Simulation summary

With transition-state theory with Eckart tunneling on r²SCAN-D4//ωB97X-D3(BJ), we obtain for the gas-phase reaction SnCl4 + PH3 → Sn(PH2)Cl3 + HCl (remark: the same calculation in ωB97M-V missed its lab check on rates) a log10 of the bimolecular rate constant in cm³/(molecule·s) at 100 °C (high-pressure limit) of -25.6, a log10 of the bimolecular rate constant in cm³/(molecule·s) at 200 °C (high-pressure limit) of -22.9, a log10 of the bimolecular rate constant in cm³/(molecule·s) at 300 °C (high-pressure limit) of -21.1 and a log10 of the bimolecular rate constant in cm³/(molecule·s) at 400 °C (high-pressure limit) of -19.7.

Calculations on an unbroken Si–Si bond near the interface of SiO2 with relaxed Si0.25Ge0.75(001) (0.7 Å into the Si0.25Ge0.75 from interface 2, total charge 0, reaction: Si-Si + NH3 → Si-NH2 + H-Si) with HSE06 (remark: one path at one site in one model; an end point may not be fully relaxed; more than one step, with one saddle converged; not checked against measurements) yield an apparent reaction barrier measured from the isolated neutral site and gaseous NH3 of 2.70 eV.

Calculations on Cd on In's site in bixbyite In2O3 in Ia-3 (C2-symmetric In site, charge -1, no free-carrier scattering, 1e20 defects/cm³) with PBEsol (partly with r²SCAN force constants) + T-matrix and Boltzmann transport (remark: the same calculation in r2SCAN missed its lab check on dopants that give free carriers; the defect's scattering is probably a little low) yield a mean inverse phonon lifetime at 0.5 THz from defect-induced force-constant changes alone of 0.0051 ns⁻¹, a mean inverse phonon lifetime at 1 THz from defect-induced force-constant changes alone of 0.086 ns⁻¹, a mean inverse phonon lifetime at 1.5 THz from defect-induced force-constant changes alone of 0.54 ns⁻¹, a mean inverse phonon lifetime at 2 THz from defect-induced force-constant changes alone of 3.0 ns⁻¹, a mean inverse phonon lifetime at 3 THz from defect-induced force-constant changes alone of 23 ns⁻¹ and a mean inverse phonon lifetime at 4 THz from defect-induced force-constant changes alone of 24 ns⁻¹.

Calculations on Al(CH3)3* → Al(CH3)2* + CH3* on F-precovered, Al-terminated RuAl(100) (14.9 F/nm²) (supercell area of 1.07 nm²) with r²SCAN+rVV10//rev-vdW-DF2 (remark: the same calculation in rev-vdW-DF2 missed its lab check on clean surfaces' barriers; the surface itself rearranges; it binds differently on the clean surface) yield a transition-state energy relative to that on the clean surface, both referenced to the gas phase of 0.21 eV.

With r2SCAN, we obtain for an O atom (bonded to 3 Ga; 3.63 Å from the defect) at interstitial H (charge +1; as a hydroxyl; nearest metals Ga at 2.4 Å, Zn at 2.6 Å, In at 3.0 Å, Ga at 3.1 Å and Zn at 3.3 Å) in amorphous indium gallium zinc oxide with an atomic ratio of In:Ga:Zn = 1:3:2 (remark: not checked against measurements; a learned potential made the glass; without the cell's charged background, about 0.2 eV higher per unit of positive charge; with the core hole its sign may differ) an O 1s XPS binding energy shift (initial-state approximation) referenced to the mean of all O sites in the defect-free film of 0.40 eV and an O 1s binding energy shift in the initial-state approximation, relative to the same atom without the defect of 0.07 eV.

With rev-vdW-DF2, we obtain for Fe on Pd's site in free-standing monolayer PdSe2 (pentagonal) (remark: a lower bound, as the guest's own compounds aren't counted; not checked against measurements) a formation energy of the neutral defect under Se-rich conditions, with μ_Fe referenced to bcc Fe of 0.62 eV and a formation energy of the neutral defect under Pd-rich conditions, with μ_Fe referenced to bcc Fe of 1.00 eV.

Calculations on substitutional copper on the magnesium site (CuMg) in MgO (magnesium oxide) (charge 0, spin 1/2, about D4h symmetry, nucleus: Mg with 6 O at 2.06 to 2.11 Å, 4.22 Å from the atom with the most spin, mean of 4 alike) with r²SCAN on HSE06 geometries (remark: the isotropic part lacks core polarization) yield an isotropic hyperfine constant a(²⁵Mg) of -0.47 MHz and a ²⁵Mg axial hyperfine parameter b (A∥ = a + 2b) of -0.14 MHz.

With r²SCAN+rVV10, we obtain for the etch reaction SnF4(s) + 2 N2H4(g) → SnF4(N2H4)2(g) of bulk SnF4 in I4/mmm a ΔE_overall per atom removed of -0.73 eV.